r2SCAN run on PdNi2 in P-3m1 finished: calculated Eg = 0.00 eV
PBE run on hexagonal Co2PBr in No. 187, (11-20) surface plane, 9.8 Å film finished: mean nearest-neighbour (NN) spacing = 2.240 angstrom, vertical distance between the film's topmost and bottommost nuclei = 9.752 angstrom, shortest interatomic contact = 2.142 angstrom
HSE06@PBE run on monoclinic LuAlGa2O6 in No. 8 finished: calculated Eg = 4.64 eV
PBEsol run on monoclinic Sc5InN6 in No. 12 finished: lowest optical-branch frequency at the BZ center (negative for an imaginary mode) = 154.4 1/cm
WC run on orthorhombic Cs2Y2Hg2Se5S in No. 38 (remark: doubtful: it includes the strain energy of another functional's geometry) finished: ΔH_mix relative to CsYHgSe3 (Cmcm) and CsYHgS3 (Cmcm) = 0.306 meV/atom
HSE03 run on tetragonal ordered Ge0.5Si0.5O2 in No. 82 finished: calculated widest DOS gap near the Fermi level EF = 6.491 eV, calculated energy of the lowest unoccupied state relative to the highest occupied state = 6.491 eV
PET-OMat-S (machine-learned potential) run on hexagonal ordered WS1.5Se0.5 in No. 187, S-site As (site 3 of 3), 1 in 18 (remark: doubtful: it includes the strain energy of another functional's geometry) finished: substitutional energy = 1.65 eV
vdW-DF run on orthorhombic CoWP in No. 62 finished: density of states within about 0.4 eV of the Fermi energy = 0.663 states/eV per atom
PBEsol run on cubic SrF2, (111) surface plane, 6.8 Å film finished: electron affinity χ = 1.43 eV
PBEsol run on CoNi2Al3 in P21/m, (010) surface, 4.0 Å film finished: surface energy per unit area = 2.05 J m-2
r2SCAN run on CdI2-type PtSe2, 2D sheet, 2 layers finished: E_vac − E_VBM = 5.05 eV
PBEsol run on orthorhombic CoNiCu in No. 44, (100) surface plane, 4.9 Å film finished: electron work function = 4.53 eV
r2SCAN+D3(BJ) run on hexagonal PbZnTe2 in No. 186, 2D sheet, 1 layer (remark: doubtful) finished: electron affinity χ = 3.90 eV
PBE run on rhombohedral CdZnSeTe in No. 160, (11-20) surface plane, 6.6 Å film finished: electron affinity χ = 3.96 eV
RPBE run on monoclinic Ge2SiC3 in No. 8, (010) surface plane, 9.6 Å film finished: calculated minimum direct band gap = 0.391 eV
revTPSS run on tetragonal ordered Sc0.75Al0.25N in No. 139, Sc-site Zr (site 2 of 2), 1 in 12 (remark: doubtful: it includes the strain energy of another functional's geometry) finished: substitutional energy = 0.09 eV